Calculated properties

bare Ru(0001) surface, reaction HfCp(NMe2)3 → C11H22HfN3* + H* (by C-H scission; HfCp(NMe2)3 = (cyclopentadienyl)tris(dimethylamido)hafnium) at a full inhibitor layer of 3-hexyne (bound by hexyne → C6H9* + ½ H2; 3.2 per nm²), 10 Pa gas pressure, 1.57 nm² cell
functional: transition-state theory on optB88-vdW//r2SCAN+rVV10
remark: not checked against measurements; a product has no bond to the surface, and might desorb; with estimated vibrations
log kb (base 10, backward reaction, s⁻¹) at 250 °C: 6.3